## BrTe (No. 12)
r2SCAN+rVV10 results
G: 10 GPa
Young's modulus: 26 GPa

## BiLa$_{2}$O$_{2}$ (No. 139)
r2SCAN meta-GGA results
G: 31 GPa
Young's modulus: 81 GPa

## C$_{14}$F$_{8}$S$_{4}$ (No. 14)
r2SCAN+D4 results
G: 4 GPa
Young's modulus: 11 GPa

## In$_{2}$SnY (No. 123)
r2SCAN+rVV10 results
G: 24 GPa
Young's modulus: 63 GPa

## In$_{2}$SiTe (No. 122)
r2SCAN+rVV10 results
G: 22 GPa
Young's modulus: 58 GPa

## MgZr3Fe8 (R3m)
r2SCAN meta-GGA results
G: 76 GPa
Young's modulus: 192 GPa

## YSb3Se6 (P21/m)
r2SCAN+rVV10 results
G: 14 GPa
Young's modulus: 36 GPa

## AsCa$_{4}$Cl$_{5}$ (No. 12)
r2SCAN meta-GGA results
G: 14 GPa
Young's modulus: 36 GPa

## Al$_{2}$Cu$_{2}$SSe$_{3}$ (No. 5)
r2SCAN meta-GGA results
G: 33 GPa
Young's modulus: 87 GPa

## N$_{6}$Ti$_{5}$Zr (No. 12)
r2SCAN meta-GGA results
G: 181.9 GPa
Young's modulus: 450 GPa

## Na<sub>6</sub>CoBr<sub>8</sub> (Fm-3m)
r2SCAN meta-GGA results
G: 12 GPa
Young's modulus: 30 GPa

## InO$_{8}$P$_{2}$Y (No. 119)
r2SCAN meta-GGA results
G: 65 GPa
Young's modulus: 171 GPa

## C$_{2}$H$_{7}$B$_{7}$P$_{2}$ICl (No. 14)
r2SCAN meta-GGA results
G: 3 GPa
Young's modulus: 7 GPa

## Al$_{3}$SiTh$_{2}$ (No. 25)
r2SCAN meta-GGA results
G: 58 GPa
Young's modulus: 146 GPa

## scheelite-type CrO$_{4}$Y
r2SCAN+U results
G: 62 GPa
Young's modulus: 164 GPa

## GaRbSn (No. 194)
r2SCAN+rVV10 results
G: 20 GPa
Young's modulus: 48 GPa

## GaO$_{9}$V$_{3}$ (No. 15)
r2SCAN+U+rVV10 results
G: 29 GPa
Young's modulus: 70 GPa

## Nb2CuSi2 (P4/mbm)
r2SCAN+rVV10 results
G: 91.4 GPa
Young's modulus: 236 GPa

## SiTa$_{2}$ (No. 140)
r2SCAN meta-GGA results
G: 123.9 GPa
Young's modulus: 315 GPa

## Bi$_{2}$O$_{21}$S$_{6}$ (No. 2)
r2SCAN meta-GGA results
G: 18 GPa
Young's modulus: 45 GPa

## Cu$_{6}$SiZn (No. 225)
r2SCAN meta-GGA results
G: 39 GPa
Young's modulus: 108 GPa

## Bi$_{2}$Ca$_{4}$O (No. 139)
r2SCAN+rVV10 results
G: 35 GPa
Young's modulus: 85 GPa

## Ir$_{3}$Ti$_{4}$ (No. 139)
r2SCAN meta-GGA results
G: 85 GPa
Young's modulus: 225 GPa

## In$_{2}$Ni$_{2}$Th (No. 11)
r2SCAN meta-GGA results
G: 29.7 GPa
Young's modulus: 81.4 GPa